{"formula": "MgCdGe2Bi3As", "sg": "P1", "xc": "HSE06", "remark": "doubtful: it includes the strain energy of another functional's geometry", "formation energy referenced to the I-4 phases of MgCdGe2As4 and MgCdGe2Bi4 [meV/atom]": 14.48}